Calculated properties

Calculations on a pair made of Y incorporated on the Al sublattice and Zr incorporated on the Al sublattice in sapphire (aluminum(III) oxide) (charge -1, spin 1, about C1 symmetry, nucleus: Al with 6 O at 1.84 to 2.02 Å, 3.55 Å from the atom with the most spin) with DD-PBE0 on HSE06 geometries yield a ²⁷Al CQ of -7.55 MHz and a ∫(ρ↑ − ρ↓) dV over the atom's Voronoi cell of 0.004 electrons.
Calculations on a pair made of C incorporated on the N sublattice and Mg incorporated on the Al sublattice in wurtzite aluminium nitride in P63mc (charge +1, spin 1/2, about C1 symmetry, nucleus: Al with 3 N at 1.85 to 1.90 Å and 1 C at 2.25 Å, 2.25 Å from the atom with the most spin) with DD-PBE0 on HSE06 geometries (remark: this charge is never the stable one) yield a ²⁷Al CQ of 14.5 MHz and a ∫(ρ↑ − ρ↓) dV over the atom's Voronoi cell of 0.040 electrons.